DFT results

| Crystal | Space group | System | Theory | Remark | Result |
|---|---|---|---|---|---|
| amorphous Al2O3 on the (001) surface of SnO | - | O atom (bonded to 2 Al at 1.69 to 1.74 Å with an angle of 143°; 2.0 Å into the amorphous Al2O3 from the interface) in a stack | HSE06 ΔSCF on HSE06+D3(BJ) geometries | atoms' shifts narrowly missed their lab check; one small model of the interface; includes this model's interface dipole | oxygen 1s binding energy minus its average over the interior of the SnO 0.00 eV |
| non-crystalline HfO2 layer over a non-crystalline InGa3Zn2O8 underlayer | - | O atom (bonded to 1 Ga at 1.86 Å, 1 Zn at 1.99 Å and 2 In at 2.32 to 2.37 Å; 3.1 Å from the defect's centre; 3.1 Å into the amorphous InGa3Zn2O8 from the interface) at C on O's site with added H (charge +3; 0.7 Å into the amorphous InGa3Zn2O8 from the interface) in a stack | HSE06 ΔSCF | atoms' shifts narrowly missed their lab check; one small model of the interface; includes a wider rearrangement of the stack; atoms move off their sites; a lower structure may be missing | ΔBE (O 1s, same atom, with defect minus without) 0.47 eV |
| rutile TiO2 | - | H in an interstitial position (H_i), charge +1, atom: O with 1 H at 0.98 Å and 3 Ti at 2.11 to 2.13 Å, 1.0 Å from the defect | PBEsol ΔSCF on r2SCAN geometries | such values missed their lab check; r2SCAN's shift here is within 25% of that measured for like bonds | O 1s core-level shift (CLS) referenced to the ideal bulk crystal 1.51 eV |
| amorphous InGaZnO4 (cooled at 3 K/ps) | - | O atom (neighbours Zn at 2.08 Å (which has 4 O), Ga at 2.13 Å (4 O), In at 2.16 Å (6 O), In at 2.17 Å (5 O); 2.52 Å from the defect) at interstitial H (charge -1; as H on metal; nearest metals Ga at 1.6 Å, Zn at 1.8 Å, Zn at 2.5 Å, Ga at 2.6 Å and Zn at 2.7 Å) | r2SCAN ΔSCF | not checked against measurements; a learned potential made the glass; usually not the lowest form at this charge; without the cell's charged background, about 0.2 eV higher per unit of positive charge | O 1s chemical shift in binding energy, referenced to the average of all O sites in the defect-free film -0.59 eV |
| SiO2/4H-SiC(11-20) interface | - | O atom (bonded to 2 Si at 1.65 Å with an angle of 123°; 0.6 Å into the amorphous SiO2 from the interface) in a stack | HSE06 ΔSCF | atoms' shifts narrowly missed their lab check; one small model of the interface | O 1s XPS peak shift towards higher binding energy from the average position inside the amorphous SiO2 -0.78 eV |
| amorphous Ga-Zn oxide (Ga:Zn = 1:2) | - | O atom (neighbours Zn at 1.90 Å (which has 4 O), Zn at 1.91 Å (3 O), Zn at 1.93 Å (4 O); 2.94 Å from the defect) at an O vacancy holding two H (charge 0; as two H on metals; the missing O was bonded to 1 Ga and 3 Zn; nearest metals Zn at 1.6 Å, Ga at 1.9 Å, Zn at 1.9 Å, Zn at 3.0 Å and Zn at 3.2 Å) | r2SCAN ΔSCF | not checked against measurements; a learned potential made the glass | O 1s chemical shift in binding energy, referenced to the average of all O sites in the defect-free film -1.16 eV |
| bare C54-TiSi2(001) | - | O atom (bonded to Si and Ti of the surface) of reacted N2O (split into N2 (on Ti) and O (on Si and Ti)), coverage 0.64 per nm² | RPBE ΔSCF on r2SCAN+rVV10 geometries | not checked against measurements; the thin slab distorts; the surface is metastable, as it has a lower form; other products may be lower | O 1s core-level shift (CLS) from O bound to N in gas-phase N2O after conversion to the vacuum scale by adding the adsorbate-free surface's work function -8.12 eV |
| monoclinic Ga2O3 | - | As incorporated on the O sublattice (AsO), charge +1, on the O site with 3 Ga at 1.84 to 1.94 Å, atom: O with 1 As at 1.94 Å and 3 Ga at 1.97 to 2.23 Å, 1.9 Å from the defect | HSE06 ΔSCF on r2SCAN geometries | such values missed their lab check | O 1s core-level shift relative to the same site in the perfect crystal 1.76 eV; O 1s binding energy minus its site-averaged value in the defect-free lattice 1.89 eV |
| bare Si(100), with buckled dimers (p(2×2)) | - | O atom (bonded to C and Si, and to Si of the surface) of intact adsorbed SiMe3(OMe), coverage 0.85 per nm² | HSE06 ΔSCF on r2SCAN+rVV10 geometries | not checked against measurements; at best metastable, as a reacted form is lower | core-level O 1s binding-energy shift (relative to O bonded to C and Si in gaseous SiMe3(OMe)) 1.33 eV |
| amorphous indium gallium oxide with an atomic In:Ga ratio of 1:1 | - | O atom (neighbours In at 2.02 Å (which has 4 O), In at 2.06 Å (5 O), In at 2.16 Å (6 O)), defect-free, quenched sample 1 | HSE06 ΔSCF on r2SCAN geometries | not checked against measurements; a learned potential made the glass | O 1s chemical shift in binding energy, referenced to the average of all O sites in the defect-free film -0.38 eV |
| amorphous In-Ga-Zn-O (In:Ga:Zn = 3:2:1) | - | O atom (of those within 4 Å) whose 1s level changes most at an O vacancy holding one H (charge +1) | LAK ΔSCF on r2SCAN geometries | not checked against measurements; a learned potential made the glass; without the cell's charged background, about 0.2 eV higher per unit of positive charge; some sites include a lasting rearrangement of the glass | ΔEB(O 1s) relative to the O average in the defect-free film (mean of 6 sites) 0.77 eV; O 1s core-level binding energy shift relative to the O average in the defect-free film (minimum over 6 sites) -0.17 eV; O 1s core-level binding energy shift relative to the O average in the defect-free film (maximum over 6 sites) 1.57 eV |
| amorphous Al2O3 with 7.2 F per nm² | - | O atom (bonded to H and C, and to Al of the surface) of intact adsorbed MeOH, coverage 0.90 per nm² | HSE06 ΔSCF on r2SCAN+rVV10 geometries | not checked against measurements; one small patch, and a learned potential made the glass; the surface is metastable, as it has a lower form | O 1s XPS chemical shift referenced to gaseous methanol (O bonded to H and C) 2.36 eV |
| amorphous In-Ga-Zn-O (In:Ga:Zn = 1:1:4) | - | O atom (neighbours Zn at 1.95 Å (which has 4 O), Zn at 1.97 Å (4 O), Zn at 1.99 Å (2 O), Zn at 2.01 Å (3 O); 2.48 Å from the defect) at an O vacancy holding one H (charge -1; as H on metal; the missing O was bonded to 1 In and 3 Zn; nearest metals Zn at 1.6 Å, Zn at 1.8 Å, In at 2.0 Å, Zn at 2.1 Å and Zn at 3.5 Å) | LAK ΔSCF on r2SCAN geometries | not checked against measurements; a learned potential made the glass; it may ionize in a larger cell; metals trap two of the electrons, and in HSE06 such forms are almost never as stable as charge +1; without the cell's charged background, about 0.2 eV higher per unit of positive charge | O 1s chemical shift in binding energy, referenced to the average of all O sites in the defect-free film -0.07 eV |
| SiO2/Si(001) stack | - | O atom (bonded to 2 Si at 1.58 to 1.81 Å with an angle of 139°; 0.0 Å from the defect's centre; 4.0 Å into the amorphous SiO2 from the interface) at an O dangling bond (backed by one Si) (charge -1; 4.0 Å into the amorphous SiO2 from the interface) in a stack | PBEsol ΔSCF on HSE06 geometries | atoms' shifts narrowly missed their lab check; one small model of the interface | ΔBE (O 1s, same atom, with defect minus without) -2.30 eV; initial-state contribution to the O 1s core-level shift relative to the same atom without the defect -1.67 eV; screening part of the defect-induced O 1s core-level shift (same atom, with vs. without the defect) -0.63 eV |
| monoclinic HfO2 | P2_1/c | Hg incorporated on the Hf sublattice (HgHf), charge -2, atom: O with 2 Hf at 1.96 to 2.05 Å and 1 Hg at 2.22 Å, 2.2 Å from the defect | r2SCAN ΔSCF | such values missed their lab check | O 1s core-level shift relative to the same site in the perfect crystal -0.99 eV; O 1s binding energy minus its site-averaged value in the defect-free lattice -1.23 eV; initial-state contribution to the O 1s core-level shift relative to the same site in the perfect crystal -0.76 eV; screening contribution to the O 1s binding-energy shift with respect to the corresponding site in the pristine crystal -0.23 eV |
| amorphous In-Ga-Zn-O (In:Ga:Zn = 1:3:6) | - | O atom (neighbours Zn at 1.86 Å (which has 3 O), Zn at 2.00 Å (4 O), Zn at 2.03 Å (4 O), In at 2.17 Å (5 O); 2.91 Å from the defect) at an O vacancy holding one H (charge +1; as H on metal; the missing O was bonded to 1 In and 2 Zn; nearest metals Zn at 1.9 Å, In at 2.1 Å, Zn at 2.4 Å, Zn at 3.0 Å and Zn at 3.0 Å) | LAK ΔSCF on r2SCAN geometries | not checked against measurements; a learned potential made the glass; without the cell's charged background, about 0.2 eV higher per unit of positive charge | O 1s chemical shift in binding energy, referenced to the average of all O sites in the defect-free film 0.60 eV |
| non-crystalline Al2O3 on (001)-oriented In2O3 in the bixbyite structure | - | O atom (bonded to 4 In at 2.13 to 2.24 Å; 7.5 Å into the bixbyite In2O3 from the interface) in a stack | r2SCAN ΔSCF on HSE06 geometries | atoms' shifts narrowly missed their lab check; one small model of the interface | core-level O 1s binding-energy shift (relative to the mean line inside the bixbyite In2O3) -0.06 eV |
| (001)-oriented monoclinic ZrO2 on amorphous SiO2 | - | O atom (bonded to 2 Si at 1.62 Å with an angle of 131°; 6.7 Å into the amorphous SiO2 from the interface) in a stack | PBEsol ΔSCF on HSE06 geometries | atoms' shifts narrowly missed their lab check; one small model of the interface; includes this model's interface dipole | O 1s core-level shift relative to the mean binding energy inside the monoclinic ZrO2 1.91 eV; initial-state part of the O 1s shift (relative to the mean line inside the monoclinic ZrO2) -0.02 eV; final-state (screening) part of the O 1s shift (relative to the mean line inside the monoclinic ZrO2) 1.93 eV |
| amorphous indium gallium oxide with an atomic In:Ga ratio of 3:1 | - | O atom (neighbours Ga at 1.86 Å (which has 4 O), In at 2.09 Å (6 O), In at 2.15 Å (6 O); 3.41 Å from the defect) at an O vacancy (charge +2; the missing O was bonded to 3 In and 1 Ga; nearest metals In at 2.4 Å, In at 2.4 Å, In at 2.7 Å, Ga at 3.0 Å and Ga at 3.5 Å) | HSE06 ΔSCF on r2SCAN geometries | not checked against measurements; a learned potential made the glass; includes a lasting rearrangement of the glass; without the cell's charged background, about 0.2 eV higher per unit of positive charge | O 1s chemical shift in binding energy, referenced to the average of all O sites in the defect-free film -0.07 eV |
| amorphous indium zinc oxide with an atomic In:Zn ratio of 1:5 | - | O atom (neighbours Zn at 1.94 Å (which has 4 O), Zn at 1.96 Å (4 O), Zn at 2.00 Å (4 O), In at 2.20 Å (6 O)), defect-free, quenched sample 1 | HSE06 ΔSCF on r2SCAN geometries | not checked against measurements; a learned potential made the glass | O 1s chemical shift in binding energy, referenced to the average of all O sites in the defect-free film 0.17 eV |
| La-doped HfO2/SiO2 on Si(001) | - | O atom (bonded to 1 Si at 1.59 Å and 1 Hf at 1.99 Å with an angle of 140°; 2.5 Å into the amorphous SiO2 from the SiO2/HfO2 interface nearest the channel's lower face) in a stack | r2SCAN ΔSCF on HSE06 geometries | atoms' shifts narrowly missed their lab check; one small model of the interface | O 1s BE shift (vs. mean line inside the a-SiO2 on top of the channel) -1.73 eV |
| amorphous In-Ga-Zn-O (In:Ga:Zn = 2:1:2) | - | O atom (neighbours Ga at 1.91 Å (which has 5 O), Zn at 1.94 Å (4 O), In at 2.07 Å (6 O)), defect-free, quenched sample 1 | HSE06 ΔSCF on r2SCAN geometries | not checked against measurements; a learned potential made the glass | O 1s chemical shift in binding energy, referenced to the average of all O sites in the defect-free film -0.23 eV |
| amorphous In-Ga-Zn-O (In:Ga:Zn = 2:1:1) | - | O atom (neighbours Ga at 1.97 Å (which has 4 O), Ga at 1.99 Å (4 O), Zn at 2.11 Å (4 O), In at 2.30 Å (6 O); 2.21 Å from the defect) at an O vacancy (charge +2; the missing O was bonded to 1 In, 1 Ga and 1 Zn; nearest metals Ga at 2.1 Å, Zn at 2.1 Å, In at 2.3 Å, In at 3.7 Å and In at 3.8 Å) | r2SCAN ΔSCF | not checked against measurements; a learned potential made the glass; without the cell's charged background, about 0.2 eV higher per unit of positive charge | O 1s chemical shift in binding energy, referenced to the average of all O sites in the defect-free film 1.11 eV |
| monoclinic ZrO2 | P21/c | Nb on Zr's site, charge +1, atom: O with 1 Nb at 1.92 Å and 2 Zr at 2.16 to 2.24 Å, 1.9 Å from the defect | r2SCAN ΔSCF | such values missed their lab check | O 1s core-level shift relative to the same site in the perfect crystal 0.64 eV; O 1s binding energy minus its site-averaged value in the defect-free lattice 0.42 eV; initial-state contribution to the O 1s core-level shift relative to the same site in the perfect crystal 0.83 eV; screening contribution to the O 1s binding-energy shift with respect to the corresponding site in the pristine crystal -0.19 eV |